Simulation summary

tetragonal ScHfIn6 (space group #123) was studied in r²SCAN, where its absorption of a small sphere in water (400 to 700 nm) equals 14 μm²/μm³ and its absorption of a small sphere in water (700 to 1350 nm) equals 4.5 μm²/μm³.
Within r²SCAN, trigonal Sc4Sn2CN (space group #164) is found to have an absorption of a small sphere in water (400 to 700 nm) of 18 μm²/μm³ and an absorption of a small sphere in water (700 to 1350 nm) of 5.0 μm²/μm³.
orthorhombic Sr3Sn5 (space group #63) was studied in r²SCAN, where its absorption of a small sphere in water (400 to 700 nm) equals 14 μm²/μm³ and its absorption of a small sphere in water (700 to 1350 nm) equals 5.0 μm²/μm³.
monoclinic Sr4RhAg2 (space group #12) was studied in r²SCAN, where its absorption of a small sphere in water (400 to 700 nm) equals 38 μm²/μm³ and its absorption of a small sphere in water (700 to 1350 nm) equals 7.8 μm²/μm³.
monoclinic Sr2Ag3Sn (space group #8) was studied in r²SCAN, where its absorption of a small sphere in water (400 to 700 nm) equals 24 μm²/μm³ and its absorption of a small sphere in water (700 to 1350 nm) equals 5.3 μm²/μm³.
Within r²SCAN, cubic NbPdCu4 (space group #216) is found to have an absorption of a small sphere in water (400 to 700 nm) of 11 μm²/μm³ and an absorption of a small sphere in water (700 to 1350 nm) of 4.2 μm²/μm³.
hexagonal V4IrGaC2 (space group #187) was studied in r²SCAN, where its absorption of a small sphere in water (400 to 700 nm) equals 11 μm²/μm³ and its absorption of a small sphere in water (700 to 1350 nm) equals 3.1 μm²/μm³.
Within r²SCAN, orthorhombic MgInGa4 (space group #71) is found to have an absorption of a small sphere in water (400 to 700 nm) of 5.0 μm²/μm³ and an absorption of a small sphere in water (700 to 1350 nm) of 2.6 μm²/μm³.
hexagonal BaNi5 (space group #191) was studied in r²SCAN, where its absorption of a small sphere in water (400 to 700 nm) equals 18 μm²/μm³ and its absorption of a small sphere in water (700 to 1350 nm) equals 4.5 μm²/μm³.
tetragonal MgNb2Co2 (space group #127) was studied in r²SCAN, where its absorption of a small sphere in water (400 to 700 nm) equals 9.0 μm²/μm³ and its absorption of a small sphere in water (700 to 1350 nm) equals 3.5 μm²/μm³.
Within r²SCAN, LaAgAl4Ge2 (space group R-3m) is found to have an absorption of a small sphere in water (400 to 700 nm) of 11 μm²/μm³ and an absorption of a small sphere in water (700 to 1350 nm) of 4.8 μm²/μm³.
tetragonal YCoRuGa2 (space group #119) was studied in r²SCAN, where its absorption of a small sphere in water (400 to 700 nm) equals 19 μm²/μm³ and its absorption of a small sphere in water (700 to 1350 nm) equals 5.9 μm²/μm³.